Calculated properties

HSE06 gives MgCd2ZnTe4 (No. 160) an atomic volume of 33.3 Å3/atom. HSE06 gives InAl4P4N (R3m) a calculated smallest direct gap of 0.497 eV. HSE06+BSE predicts that strontium orthoplumbate (No. 64) (with the lattice vectors of Sr2SnO4) has an Eb (lowest direct exciton) of 0.520 eV. MACE-MPA-0 (machine-learned potential) gives TiTaGaC (No. 164) (under biaxial strain of +3% in the (0001) plane, other dimensions fixed) a lowest zone-center optical phonon frequency (negative if imaginary) of 71.77 1/cm.